Calculated properties

| Crystal | Space group | Theory | Remark | Surface energy γ [J m-2] |
|---|---|---|---|---|
| Zr₃Pt₂CuIn₂Sb(201̄) surface | Cm | r²SCAN | may be polar | 1.78 |
| YSb₃Se₆(100) surface | P2₁/m | r2SCAN+rVV10 | - | 0.27 |